crystal	system	functional	remark	quadrupole coupling C_Q of ¹⁷O [MHz]	field-gradient asymmetry η
amorphous In-Ga-Zn oxide (In:Ga:Zn = 3:2:1)	O atom (neighbours Ga at 1.88 Å (which has 3 O), Zn at 1.93 Å (4 O), In at 2.14 Å (6 O); 2.49 Å from the defect) at an O vacancy holding one H (charge -1; as H on metal; the missing O was bonded to 2 In and 2 Ga; nearest metals Ga at 1.6 Å, In at 2.1 Å, Ga at 2.2 Å, In at 2.8 Å and Zn at 3.4 Å)	DFT (r2SCAN)	such values missed their lab check; a learned potential made the glass; it may ionize in a larger cell; metals trap two of the electrons, and in HSE06 such forms are almost never as stable as charge +1	4.14	0.37